DFT results

Crystal & Space group & System & Functional & Remark & Result \\
\hline
triclinic Si$_3$GeSn$_2$ & P1, triclinic & neutral missing tin atom (VSn) (site 3 of 4), 24-atom cell & LDA & - & calculated gap between filled and empty levels 0.000 eV \\
tetragonal ordered Si$_{0.5}$Ge$_{0.25}$Sn$_{0.25}$ & P-4m2, tetragonal & under +2% of biaxial strain in the (001) plane & PBEsol & - & calculated gap between filled and empty levels 0.000 eV \\
cubic ordered Al$_{0.25}$In$_{0.75}$As & P-43m, cubic & indium-site cadmium (CdIn), 1 in 12 & PBEsol & - & calculated gap between filled and empty levels 0.000 eV \\
Ge7Si & P3m1 & - & PBE & - & calculated gap between filled and empty levels 0.082 eV \\
trigonal ordered Cd$_{0.5}$Zn$_{0.5}$O & P3m1, trigonal & - & AM05 & - & calculated gap between filled and empty levels 0.064 eV \\
orthorhombic ordered Na$_{0.5}$Li$_{0.5}$MnO$_2$ & Pmm2, orthorhombic & manganese-site nickel (NiMn) (site 2 of 2), 12.5% Ni & PBEsol & - & calculated gap between filled and empty levels 0.042 eV \\
rhombohedral ordered Ge$_{0.75}$Si$_{0.25}$ & R-3m, rhombohedral & neutral antisite germanium on the silicon sublattice (GeSi), under +1% of biaxial strain in the (0001) plane ({111} on the underlying cubic axes), 32-atom cell & WC & - & calculated gap between filled and empty levels 0.107 eV \\
orthorhombic ordered AlTa$_{0.5}$Nb$_{0.5}$O$_4$ & Pnc2, orthorhombic & neutral missing tantalum atom (VTa), 48-atom cell & r2SCAN0 & - & calculated gap between filled and empty levels 3.808 eV; net spin moment of the cell 5 μB; largest spin moment on one atom 1.124 μB \\
tetragonal In$_2$PN & P-4m2, tetragonal & neutral missing indium atom (VIn), 32-atom cell & HSEsol & doubtful: the moment doesn't fit the electron count, so bands are partly filled on this k-mesh & calculated gap between filled and empty levels 0.000 eV; net spin moment of the cell 1.25 μB; largest spin moment on one atom 0.355 μB \\
orthorhombic ordered InTe$_{0.5}$Se$_{0.5}$ & Pmn2$_1$, orthorhombic & - & LDA & - & calculated gap between filled and empty levels 0.125 eV \\
triclinic As$_3$SbSeTe$_5$ & P1, triclinic & tellurium-site iodine (ITe) (site 4 of 5), 1 in 15 & PBE & - & calculated gap between filled and empty levels 0.000 eV \\
orthorhombic Zr$_3$N$_2$O$_3$ & Cmc2$_1$, orthorhombic & nitrogen-site carbon (CN) (4-fold site), 25% C & r2SCAN & doubtful & calculated gap between filled and empty levels 0.656 eV \\